Computed values

When a sheet of PtTe (two layers, turned 180°, Te over Te) is calculated with r2SCAN meta-GGA, the work function is 4.71 eV.
When a sheet of C (two layers, parallel, C over a hollow) is calculated with r2SCAN+rVV10 (remark: doubtful), the work function is 4.32 eV.
When an atomically thin sheet of CrPI is calculated with rev-vdW-DF2 (remark: doubtful), the work function is 4.56 eV.
We ran r2SCAN+D3(BJ) on a sheet of Ge2P2Te (two layers, turned 180°, P over P) and found that its work function is 5.08 eV.